O vacancy with 2 added H atoms near the amorphous Al$_{2}$O$_{3}$/amorphous InGaZnO$_{4}$ interface, z = 2.5 Å into amorphous InGaZnO$_{4}$, with z = 0 at interface 2 / DFT (r2SCAN) (remark: one site in one model; a nearby site is lower; a lower state of another sort isn't counted; a lower structure may be missing; the passivant doesn't stay bonded at the defect; includes a wider rearrangement of the stack; an unsure charge correction; not checked against measurements) / binding energy (positive if bound) relative to 2 separate atoms of interstitial H 4.7 Å into the amorphous InGaZnO$_{4}$, Fermi level at the VBM of amorphous InGaZnO$_{4}$: -1.04 eV / binding energy (positive if bound) relative to 2 separate atoms of interstitial H 4.7 Å into the amorphous InGaZnO$_{4}$, Fermi level at mid-gap of amorphous InGaZnO$_{4}$: -1.04 eV